Calculated properties

Crystal	Space group	Theory	Calculated bandgap [eV]	measured
RbCa₂₃Zr₃TaO₃₂	Fmm2, #42	r2SCAN0	6.73	-
Ba₄TiTe₂O₁₂	R3̄m, #166	r2SCAN	2.42	-
PdPtInPb	Cmcm, #63	r2SCAN	0.00	-
Ga₂S₃	C222₁, #20	DD-RSH-CAM with spin-orbit coupling	3.21	Ga2S3 (α): optical gap 3.42 eV (77 K)
K₂TcO₃F₃	P3m1, #156	HSE06	4.39	-
RbCuTe	Cmcm, #63	HSE06	2.60	-
BaLaScZrO₆	R3, #146	HSE06	5.67	-
Al₃SbI₆	Cm, #8	HSE06	2.04	-